formula; system; theory; remark; NQCC C_Q for ¹⁷O [MHz]; asymmetry ηQ of the quadrupole coupling tensor
In-Ga-O in the amorphous phase (In:Ga at. ratio 2:1); "O atom (bonded to 2 In and 1 Ga; 3.46 Å from the defect) at an O vacancy holding two H (charge +2; as one H on metal and a hydroxyl; the missing O was bonded to 3 In and 1 Ga; nearest metals In at 2.1 Å, Ga at 2.1 Å, In at 2.4 Å, In at 2.6 Å and In at 3.3 Å)"; r2SCAN meta-GGA; "such values missed their lab check; a learned potential made the glass"; 4.40; 0.36
a-InGaZnO₄ obtained at a quenching rate of 3 K ps⁻¹; "O atom (bonded to 2 In and 2 Zn; 2.76 Å from the defect) at an O vacancy holding one H (charge +1; as H on metal; the missing O was bonded to 2 In, 1 Ga and 1 Zn; nearest metals In at 2.1 Å, Zn at 2.2 Å, Ga at 2.2 Å, In at 2.8 Å and Ga at 3.3 Å)"; r2SCAN meta-GGA; "such values missed their lab check; a learned potential made the glass; includes a lasting rearrangement of the glass"; 3.74; 0.14